Simulation summary

| formula | space group | method | specific capacity Q at full Li insertion [mAh/g] |
|---|---|---|---|
| CsFe(SO4)2 | P-3 | derived from the filling of voids (a learned potential's choice of filling) | 69 |